DFT results

We ran hybrid DFT (HSE06) on a defect pair of substitutional Hf on the Zr site and a native O interstitial in monoclinic zirconia (space group P2_1/c, #14) (charge -1, spin 1/2, about C1 symmetry, nucleus: Zr with 8 O at 2.07 to 2.33 Å, 2.11 Å from the atom with the most spin) (remark: this charge is never the stable one; the isotropic part is numerically unsure by about 3 MHz; the isotropic part lacks core polarization) and found that its isotropic ⁹¹Zr HFCC is 15.4 MHz.